First-principles data

| formula | space group | method | result |
|---|---|---|---|
| Hf3 Mn4 Ta1 | P4/mmm, tetragonal | r²SCAN | shortest Ta–Mn distance 2.66 Å; shortest Hf–Mn distance 2.70 Å |
| Nb2 S1 | C2/m, monoclinic | r²SCAN | shortest Nb–S distance 2.50 Å |
| Ag2 Cl4 F2 Os1 | C2/m, monoclinic | r²SCAN+rVV10 | shortest Os–F distance 1.90 Å; shortest Os–Cl distance 2.33 Å; shortest Ag–Cl distance 2.43 Å |
| La2Rh3IrSi4 | P-4m2 | r²SCAN | shortest Ir–Si distance 2.44 Å; shortest Rh–Si distance 2.44 Å; shortest La–Rh distance 3.19 Å |